{"formula": "gas-phase abstraction Ru(EtCp)(dmpd) + OH → Ru(cyclo[C(CH2CH2)CHCHCHCH])(dmpd) + H2O", "case": "dmpd: 2,4-dimethylpentadienyl", "xc": "ωB97X-D3(BJ)", "reaction entropy at 298 K and 1 bar [J/(mol K)]": 1.2, "zero-point contribution to the reaction enthalpy [kJ/mol]": -0.7}
{"formula": "TiCl3 + HCl abstraction channel of the gas-phase H + TiCl4 reaction", "xc": "ωB97X-D3(BJ)", "reaction entropy at 298 K and 1 bar [J/(mol K)]": 55.4, "zero-point contribution to the reaction enthalpy [kJ/mol]": 12.3}
{"formula": "gas-phase ligand exchange between MoO2Br2 and Zn(C2H5)2 to form MoO2(C2H5)Br and Zn(C2H5)Br", "xc": "ωB97X-D3(BJ)", "reaction entropy at 298 K and 1 bar [J/(mol K)]": 5.7, "zero-point contribution to the reaction enthalpy [kJ/mol]": 0.6}
{"formula": "silylation channel of the gas-phase Ir(CH2CHCH2)(CO)3 + SiH4 reaction leading to Ir(SiH3)(CO)3 + CH3CHCH2", "xc": "ωB97X-D3(BJ)", "reaction entropy at 298 K and 1 bar [J/(mol K)]": 57.4, "zero-point contribution to the reaction enthalpy [kJ/mol]": 5.1}
{"formula": "gas-phase reaction MoOF4 + SiH(OSiH3)3 → MoO(Si(OSiH3)3)F3 + HF", "case": "second reactant: a molecular model of a hydride; surface modeled: silica", "xc": "ωB97X-D3(BJ)", "reaction entropy at 298 K and 1 bar [J/(mol K)]": -24.4, "zero-point contribution to the reaction enthalpy [kJ/mol]": -2.2}
{"formula": "gas-phase ligand exchange between SiBr4 and SiH2Cl2 to form SiBr3Cl and SiH2BrCl", "xc": "ωB97X-D3(BJ)", "reaction entropy at 298 K and 1 bar [J/(mol K)]": 18.9, "zero-point contribution to the reaction enthalpy [kJ/mol]": 0.1}
{"formula": "silylation channel of the gas-phase CuI + Si2H6 reaction leading to Cu(SiH3) + SiH3I", "xc": "ωB97X-D3(BJ)", "reaction entropy at 298 K and 1 bar [J/(mol K)]": 6.4, "zero-point contribution to the reaction enthalpy [kJ/mol]": -0.1}
{"formula": "the gas-phase reaction Ru(C2H5)Cp(CO)2 + cyclo[CH2SiH2CH2SiH2] → Ru(CH2SiH2CH2SiH2CH2CH3)Cp(CO)2", "case": "second reactant: a molecular model of a carbosilane ring of two Si; surface modeled: a low-k organosilicate", "xc": "ωB97X-D3(BJ)", "reaction entropy at 298 K and 1 bar [J/(mol K)]": -171.9, "zero-point contribution to the reaction enthalpy [kJ/mol]": 7.0}
{"formula": "the gas-phase ligand exchange TiBr4 + Al(CH3)2Cl → TiBr3Cl + Al(CH3)2Br", "xc": "ωB97X-D3(BJ)", "reaction entropy at 298 K and 1 bar [J/(mol K)]": 13.8, "zero-point contribution to the reaction enthalpy [kJ/mol]": 0.3}
{"formula": "the gas-phase reaction Al(CH3)3 + cyclo[CH2SiH2CH2SiH2] → Al(CH2SiH2CH2SiH2CH3)(CH3)2", "case": "second reactant: a molecular model of a carbosilane ring of two Si; surface modeled: a low-k organosilicate", "xc": "ωB97X-D3(BJ)", "remark": "the new group bends back onto the metal, which a surface may not allow", "reaction entropy at 298 K and 1 bar [J/(mol K)]": -167.9, "zero-point contribution to the reaction enthalpy [kJ/mol]": 12.1}
{"formula": "gas-phase ligand exchange between IrF6 and Zn(C2H5)2 to form Ir(C2H5)F5 and Zn(C2H5)F", "xc": "ωB97X-D3(BJ)", "reaction entropy at 298 K and 1 bar [J/(mol K)]": 25.9, "zero-point contribution to the reaction enthalpy [kJ/mol]": 0.1}
{"formula": "gas-phase reaction MoOCl4 + SiF(OSiH3)3 → MoOCl3F + SiCl(OSiH3)3", "case": "second reactant: a molecular model of a fluoride; surface modeled: silica", "xc": "ωB97X-D3(BJ)", "reaction entropy at 298 K and 1 bar [J/(mol K)]": 29.3, "zero-point contribution to the reaction enthalpy [kJ/mol]": -1.4}